DFT results

orthorhombic Ca2Si in Pnma by r²SCAN+rVV10 → modulus of rigidity (G) 25 GPa, elastic modulus (E) 61 GPa
YIn(AsO4)2 in I-4m2 by DD-RSH-CAM with spin-orbit coupling → theoretical excess of the smallest direct bandgap over the fundamental bandgap at the DD-RSH-CAM level 0.02 eV
Ag2CdSiTe4 in Pc by HSE → magnetic moment 0.00 μB/atom
Ni5InAl2 in I4/mmm by r²SCAN → volume per atom 12.2 Å^3/atom
D8m V5Si3 by r²SCAN → formation energy per atom -0.62 eV per atom [measured: formation enthalpy -403.2 kJ/mol (298 K)]
CsNdZnTe3 in Cmcm by r²SCAN → formation energy per atom -1.33 eV per atom
YSb3Se6 in P21/m by r²SCAN+rVV10 → formation energy per atom -0.75 eV per atom
Zr2TcAu in P4/mmm by r²SCAN → formation energy per atom -0.55 eV per atom